Calculated properties

TiPS3 in R-3 was studied in r²SCAN (remark: doubtful), where its magnetic moment equals 0.20 μB/atom.
FPPb₂ in R3̄m, rhombohedral was studied in GGA-PBEsol, where its density of states within about 0.4 eV of the Fermi level equals 0.077 states/eV per atom.
Within r2SCAN+D3(BJ)-ATM, a neutral O vacancy (next to 1 Hf and 3 Mg) in Mg4HfTiO8 in C2/m (28-atom cell) is found to have a theoretical widest gap near the Fermi level of 2.476 eV and a theoretical gap between filled and empty levels of 0.300 eV.
CGe₄Si₅ in Imm2, orthorhombic was studied in GGA-PBEsol, where its theoretical gap between filled and empty levels equals 0.000 eV.
MoO₅P in P4/n, tetragonal was studied in GGA-PBEsol, where its magnetic moment equals 0.14 μB/atom.
Within HSE06@PBE, WTeSe in C2/m is found to have a theoretical band gap of 1.15 eV.
Within MACE-MPA-0 (machine-learned potential), Ta₄V in Fmmm, orthorhombic (remark: without LO-TO splitting) is found to have a highest zone-center phonon of 209 cm-1.
A (0001)-oriented surface of Ga₃NO₃ in P6₃/m, hexagonal (film 7.8 angstroms in thickness) was studied in GGA-PBEsol, where its surface energy equals 1.17 J/m2.
A neutral Ir vacancy (site 1 of 4) in IrAl in P3m1 (under -3% of biaxial strain in the (0001) plane, 32-atom cell) was studied in GGA-PBE, where its density of states within about 0.4 eV of the Fermi level equals 0.529 states/eV per atom.
A (112̄0)-oriented surface of Al₂AsP in P3m1, trigonal (film 9.9 angstroms in thickness) was studied in DFT-LDA, where its electron affinity equals 4.04 eV.
Within MACE-MPA-0 (machine-learned potential), a neutral vacancy on the gold sublattice (V_Au) in AuCuO in Cmme, orthorhombic (24-atom simulation cell, with respect to the elemental phases) (remark: doubtful: it relaxed to a cell whose proportions differ from the given one's by over 8%) is found to have a formation energy of -0.33 eV.
A (112̄0)-oriented surface of CHf₂N₂Ti in P3m1, trigonal (film 4.7 angstroms in thickness) was studied in r²SCAN, where its density of states within about 0.2 eV of the Fermi level equals 0.476 states/eV per atom.